First-principles data

We ran HISS on a Si vacancy with added 4 H near the interface of nitrided SiO2 on 4H-SiC(11-20) (2.2 Å into the 4H-SiC from interface 1) (remark: one site in one model; a metastable level in HSE06; the same calculation in HSE06 missed its lab check) and found that its transition level above valence band of 4H-SiC (+2/+1) is 0.10 eV.